Calculated properties

| crystal | symmetry | theory | remark | result |
|---|---|---|---|---|
| Mn2FeIn | No. 216 | PET-OMat-S (machine-learned potential) | not the ground state | lowest zone-center optical phonon frequency (negative if imaginary) 169.2 cm⁻¹ |
| TiRhCuPb | No. 216 | MACE-MPA-0 (machine-learned potential) | - | V/N 16.6 Å3/atom |
| Ag4Sn2Se3STe2 | P1 | optPBE-vdW | - | V/N 30.3 Å3/atom |
| Zr2HfGa5 | No. 107 | PBEsol | without LO-TO splitting | highest-frequency Γ mode without LO–TO splitting 258 cm⁻¹ |